First-principles data

## beta-gallium(III) oxide, C_O–Zr_Ga
HSE06 hybrid DFT results
remark: C_O–Zr_Ga(+5) has rearranged away from the named sites; C_O–Zr_Ga(+5) may not be converged
E_b (C_O⁴⁺ + Zr_Ga¹⁺ -> (C_O-Zr_Ga)⁵⁺, positive = bound): -1.71 eV

## MnCoRhGa (space group F-43m), (110) surface, ending in MnCoRhGa over MnCoRhGa
r2SCAN meta-GGA results
shift of the outer Ga atoms toward the vacuum, relative to the slab midplane: 0.04 Å
shift of the outer Rh atoms toward the vacuum, relative to the slab midplane: -0.09 Å
shift of the outer Mn atoms toward the vacuum, relative to the slab midplane: 0.07 Å
shift of the outer Co atoms toward the vacuum, relative to the slab midplane: -0.10 Å

## tetragonal Ga₃AgAs₂Se₂ (space group P-4m2, no. 115), Si_Ga, crystallographic site 1d, (x, y, z) = (0, 0, 0.5)
r2SCAN with HSE06 band edges results
trap level E_t − E_v (1+/0): 0.93 eV
donor ionization energy (1+/0): 0.01 eV

## InSbSe3 (space group Cmc21)
r2SCAN+rVV10 results
ionisation energy I of the free-standing layer: 5.37 eV
single-layer electron affinity: 4.77 eV
out-of-plane distance between a layer's outermost nuclei: 6.94 Å
bulk interlayer spacing: 9.91 Å
shortest distance between atoms in adjacent layers: 3.70 Å

## monoclinic yttrium niobate, Yᵢ
r2SCAN with HSE06 band edges results
remark: further charges may be stable
zero-phonon line for hole capture in charge state +2: 3.39 eV
E_rel (h⁺ capture at q = +2): 0.50 eV
average phonon energy ⟨ħω⟩ for hole trapping at a defect of charge +2: 66 meV
lower bound to the Huang-Rhys S factor for hole capture at a centre in charge state +2: 7.5
crossing-point barrier for nonradiative multiphonon hole capture by the center in charge state +2: 4.24 eV
peak emission energy E_em for hole capture at charge +2 (if radiative): 2.90 eV

## gallium(III) arsenide, N_As–Si_Ga
HSE06 hybrid DFT results
metastable trap level E_t − E_v (1+/0): 1.27 eV
metastable donor ionization energy (1+/0): 0.08 eV
metastable acceptor ionization energy (0/1−): 1.09 eV
metastable trap depth E_c − E_t (0/1−): 0.25 eV

## (010)-oriented monoclinic strontium metatantalate surface (space group C2/m, no. 12), top layer SrTa₂O₆, then SrTa₂O₆, from the bulk band edges
HSE06 hybrid DFT results
E_vac − E_VBM: 7.7 eV

## orthorhombic ordered InAs₀.₂₅P₀.₇₅ (space group Amm2, no. 38), Va_P, 4d site at (0, 0.25, 0.62), at the chemical potential limit giving the lowest defect formation energy
r2SCAN+rVV10 with HSE06 band edges results
remark: further charges may be stable
formation energy at the VBM for charge state -3: 5.93 eV